First-principles data

At the r²SCAN+rVV10 level, the reaction O-In(acac)2* + H2O → O-In(OH)(acac)* + Hacac (co-reactant's ligand exchange; following O-H* + In(acac)3 → O-In(acac)2* + Hacac; the grafted In is bonded to one O and one OH of the surface) on α-cristobalite SiO2(101) with 4.9 single silanols per nm² (1.63 nm² cell) shows a zero-point correction to the activation barrier (from the adsorbed state) of -0.15 eV, a zero-point correction to the transition-state energy (relative to the separated reactants) of -0.03 eV, a zero-point correction to the adsorption energy before reaction of 0.12 eV and a zero-point correction to the reaction energy (from the separated reactants to the separated products) of 0.07 eV.